crystal; symmetry; method; result
Zr2Ta3Ir; P63/mmc; r²SCAN; "single-crystal elastic constant C11 281 GPa; single-crystal elastic constant C12 113 GPa; single-crystal elastic constant C13 150 GPa; single-crystal elastic constant C33 301 GPa; single-crystal elastic constant C44 87.2 GPa"
C3H14FInN2O6P2; P-1, triclinic; r2SCAN+rVV10; "single-crystal elastic constant C45 -2.3 GPa; single-crystal elastic constant C46 -0.7 GPa; single-crystal elastic constant C56 -0.6 GPa"
C4H8Br2CdN8; P2_1/c, monoclinic; r2SCAN+rVV10; single-crystal elastic constant C46 -5.4 GPa
PdPtBi4; P2_1/c, monoclinic; r2SCAN+rVV10; "single-crystal elastic constant C11 140 GPa; single-crystal elastic constant C12 64.1 GPa; single-crystal elastic constant C13 64.8 GPa; single-crystal elastic constant C22 141 GPa; single-crystal elastic constant C23 65.4 GPa; single-crystal elastic constant C33 141 GPa"